Calculated properties

Crystal  Case  Method  Remark  E_seg of Ga from mid-film, negative = favorable [eV per Ga]
free-standing (100) slab of polar orthorhombic (Pca21) ZrO2 with 6 cation layers  polar axis ∥ c, uncapped, 1×2 cell, Zr-site Ga doping in the first subsurface cation plane, 2 Ga and 1 O vacancy per 51 Å²  LDA on r2SCAN+rVV10 geometries  the same calculation in r2SCAN+rVV10 missed its lab check; includes the doped film's leaving its phase; the doped film is only metastable with the dopants in the middle  -0.701